First-principles data

CoSrS2O8 [C2/m, monoclinic], lattice fixed to that of BaCoS2O8 | r²SCAN | computed energy band gap 1.82 eV
Si2GeSn [P3m1, trigonal], at 1.5 GPa | HSE (remark: doubtful) | computed energy band gap 0.23 eV
Hg5MgSe4Te2 [P3m1, trigonal], lattice fixed to that of MgCd5Se4Te2 | mTASK | computed energy band gap 0.00 eV
GaCoRuTi [F-43m, cubic] | HSE (remark: doubtful) | computed energy band gap 0.46 eV
MoMnAl [I4mm] | HISS | computed energy band gap 0.00 eV
AuBa2 [P-3m1, trigonal] | HISS+SOC | computed energy band gap 0.00 eV
BeCd2ZnTe4 [R3m] | HSE | computed energy band gap 1.92 eV
NaLiCdO2 [P3m1], +3% biaxial strain in the (11-20) plane | r²SCAN | computed energy band gap 1.32 eV
ZnNb5 [Cmmm, orthorhombic] | HSE03 | computed energy band gap 0.00 eV
B2CSe [I-42d], on the lattice of B2CS | r²SCAN | computed energy band gap 0.98 eV
CaYAu2Ge2 [P-3m1] | HSE | computed energy band gap 0.00 eV
PdMoTiZr [F-43m, cubic], lattice fixed to that of ZrTiMoCu | HSE | computed energy band gap 0.00 eV
BaSnO3 [Imma] | evGW@r²SCAN | computed energy band gap 3.24 eV [expt.: BaSnO3 (cubic): band gap 2.95 eV (single crystal, indirect, undoped, optical absorption)]
Ga2CuTa [P4/mmm, tetragonal] | HSE | computed energy band gap 0.00 eV
Ga2Zn2O5 [R3m, rhombohedral] | GGA-PBEsol | computed energy band gap 1.15 eV
GaIn3SbAs3 [Amm2, orthorhombic] | SCAN0 | computed energy band gap 1.28 eV